| crystal | symmetry | system | functional | remark | result |
|---|---|---|---|---|---|
| rhombohedral TbH₂Br | R-3m | - | r2SCAN and r2SCAN+rVV10 | - | electronic permittivity 5.07; ionic permittivity 4.71; refractive index 2.25; birefringence 0.319; reflectance below the gap 0.148; electronic polarisability 8.62 Å³ per formula unit |
| rhombohedral PbInRh₃S₂ | R-3m | mobile holes (h⁺) | r2SCAN + spin-orbit coupling | The undoped crystal's own electrons and holes change the coefficient by 10 μV/K or more up to 10²¹ per cm³ at 300 K, up to 10²¹ at 600 K and up to 10²¹ at 900 K, and the second set's often at heavier doping and lower temperature too. Those values, of which some even have their sign reversed, hang on the overlap, and on giving electrons and holes the same relaxation time. r2SCAN can close a real gap. HSE06 gives these bands no gap | Seebeck coefficient at 900 K (doping 1e+18 per cm³) -4 μV/K; Seebeck coefficient at 900 K (doping 1e+19 per cm³) -3 μV/K; Seebeck coefficient at 900 K (doping 1e+20 per cm³) -1 μV/K; Seebeck coefficient at 900 K (doping 1e+21 per cm³) 26 μV/K |